First-principles data

With r2SCAN meta-GGA, we obtain for intermetallic Nb2NiRuSn2 (#122) a mean electronic permittivity of 24.43.
With r2SCAN meta-GGA, we obtain for SrCu2SiSe4 (#23) a mean electronic permittivity of 6.88.
Calculations on lead zirconate (PbZrO3) (#99) with r2SCAN meta-GGA yield a mean electronic permittivity of 5.55. Experiment gives PbZrO3 (Pbam) an electronic permittivity of 4.8.
Calculations on MgZrNi2Sb2 (magnesium zirconium nickel antimonide) (#122) with r2SCAN meta-GGA yield a mean electronic permittivity of 18.63.
Calculations on Ba3GeO (#62) with r2SCAN+rVV10 and r2SCAN yield a mean electronic permittivity of 14.06.
With r2SCAN meta-GGA, we obtain for Bi2WO6 (Aea2) a mean electronic permittivity of 5.66.
Calculations on hexagonal SrNiO3 (P63/mmc) with r2SCAN+U and r2SCAN yield a mean electronic permittivity of 5.62.
With r2SCAN+rVV10 and r2SCAN, we obtain for Ag2CdSnSe2S2 (#5) a mean electronic permittivity of 7.97.
Calculations on SiO2 (P6222) with r2SCAN meta-GGA yield a mean electronic permittivity of 2.27. When SiO2 (amorphous) is measured, the electronic permittivity is 2.098 (extrapolated from visible refractive index, refractive index dispersion).
With r2SCAN meta-GGA, we obtain for PtSnSe (platinum tin selenide) (#29) a mean electronic permittivity of 20.44.
With r2SCAN meta-GGA, we obtain for rhodium vanadate (RhVO4) (#109) a mean electronic permittivity of 15.58.
With r2SCAN+rVV10 and r2SCAN, we obtain for AgIn2PSe2 (#119) a mean electronic permittivity of 9.07.
With r2SCAN meta-GGA, we obtain for Cu4CdZnSn2S8 (P-42m) a mean electronic permittivity of 9.69.
With r2SCAN meta-GGA, we obtain for perovskite SrTaO2N (I4/mcm) a mean electronic permittivity of 7.28.
Calculations on Sb2Te2Se (#160) with r2SCAN+rVV10 and r2SCAN yield a mean electronic permittivity of 32.56.
Calculations on ordered ScOBr0.5Cl0.5 (#25) with r2SCAN meta-GGA yield a mean electronic permittivity of 3.60, a mean static permittivity of 8.7, a mean polar phonon of 59 meV and a mean phonon of 36 meV.
With r2SCAN meta-GGA, we obtain for BaCu2O2 (barium copper oxide) (#141) a mean electronic permittivity of 5.50, a mean static permittivity of 14.9, a mean polar phonon of 25 meV and a mean phonon of 30 meV.
Calculations on MgTa2S4 (magnesium tantalum sulfide) (#44) with r2SCAN meta-GGA yield a mean electronic permittivity of 11.18.
Calculations on lutetium aluminum garnet (LuAG) with r2SCAN meta-GGA yield a mean electronic permittivity of 3.43.
With r2SCAN meta-GGA, we obtain for 2H-MoSeS (P63mc) a mean electronic permittivity of 12.40, a mean static permittivity of 12.7, a mean polar phonon of 35 meV and a mean phonon of 31 meV.
With r2SCAN meta-GGA, we obtain for beta-BaZr(PO4)2 a mean electronic permittivity of 2.92.
With r2SCAN meta-GGA, we obtain for magnesium heptaboride (MgB7) (#74) a mean electronic permittivity of 8.60, a mean static permittivity of 34.3, a mean polar phonon of 19 meV and a mean phonon of 80 meV.
Calculations on SiCl3 (#12) with r2SCAN meta-GGA yield a mean electronic permittivity of 2.60, a mean static permittivity of 3.2, a mean polar phonon of 47 meV and a mean phonon of 29 meV.
With r2SCAN meta-GGA, we obtain for tribarium silicate (Ba3SiO5) (#140) a mean electronic permittivity of 3.60, a mean static permittivity of 22.1, a mean polar phonon of 46 meV and a mean phonon of 38 meV.
With r2SCAN meta-GGA, we obtain for SrCuAs (strontium copper arsenide) (#194) a mean electronic permittivity of 11.81.